Computed values

| compound | symmetry | system | method | remark | result | measured |
|---|---|---|---|---|---|---|
| Hf2TiSe4Te2 | C2/m | sheet, 1L | r2SCAN+D3(BJ) | - | cleavage energy E_cl 0.35 J/m^2 | - |
| Cu3In2 | P-3m1 | (0001) face, 5.4 Å thick layer | DFT-HSE06 | doubtful | DOS near E_F (about ±0.2 eV) 0.382 states/eV per atom | - |
| La3Pt8Ni | R-3m | Zr substituting for La (20-fold site), 1 in 12 | PET-OMAD-S (machine-learned potential) | - | substitution energy 1.50 eV | - |
| Sc2SbTe | P4/mmm | (110) face, 8.7 Å thick layer | DFT-r2SCAN | doubtful | DOS near E_F (about ±0.2 eV) 0.460 states/eV per atom | - |
| Ta3Nb4Fe | P4/mmm | V substituting for Nb (14-fold site), 1 in 16 | MACE-MPA-0 (machine-learned potential) | - | substitution energy 0.20 eV | - |
| Ti2VGe2 | P4/mbm | (100) surface, 6.5 Å film | BEEF-vdW | doubtful: it includes the strain energy of another functional's geometry | surface energy γ 2.21 J/m^2 | - |
| ZrPtSe2Te2 | P-3m1 | neutral vacant selenium site (Va_Se), pure-element reservoirs, 24-atom supercell | r2SCAN+D3(BJ) | - | formation energy E_f 3.87 eV | - |
| Na2LaYTe3S | Pm | - | DFT-r2SCAN | - | computed E_g 1.66 eV | - |
| Bi2S2Se | - | sheet | DFT-HSE06 | - | EA 5.22 eV | - |
| PdZn3 | C2/m | - | DFT-HSE06 | - | DOS near E_F (about ±0.4 eV) 0.236 states/eV per atom | - |
| cubic SrTiO3 | - | neutral vacant oxygen site (Va_O), 40-site supercell | DFT-HSE06 | - | computed largest spacing between adjacent energy levels near the Fermi level 3.127 eV; computed HOMO-LUMO energy gap ΔE_HL 0.000 eV | undoped SrTiO3 (perovskite, Pm-3m): band gap 3.25 eV (indirect) |
| ZrSSe | P3m1 | arsenic on the selenium site (As_Se) (site 5 of 5), on 1 of 15 sublattice sites | DFT (LDA) | doubtful: it includes the strain energy of another functional's geometry | substitution energy 1.94 eV | - |
| VWPd4 | P4/mmm | - | DFT-r2SCAN | - | cell parameter a 2.739 Å; c 11.75 Å; ρ_calc 12.44 g/cm³; mean NN distance 2.697 Å; average distance from W to its 12 nearest neighbors 2.746 Å | - |
| NaBTiO4 | I-4 | (100) face, 7.4 Å thick layer | r2SCAN+D3(BJ)-ATM | - | computed E_g 1.35 eV | - |
| K2CuBr3 | Pnma | iodine on the bromine site (I_Br) (site 1 of 3), on 1 of 24 sublattice sites | DFT-PBEsol | - | computed largest spacing between adjacent energy levels near the Fermi level 1.961 eV; computed HOMO-LUMO energy gap ΔE_HL 1.961 eV | - |
| Co2Ni2GeSi3 | Fmm2 | - | DFT-PBEsol | - | softest optical mode frequency at q = 0 (negative if unstable) 75.65 cm^-1 | - |